Calculated properties

| Crystal | Space group | Method | Remark | Mixing energy relative to Al and In in the Fm3̄m structure [meV/atom] |
|---|---|---|---|---|
| AlIn | P4/mmm | DFT-PBE | doubtful: it includes the strain energy of another functional's geometry | 176.8 |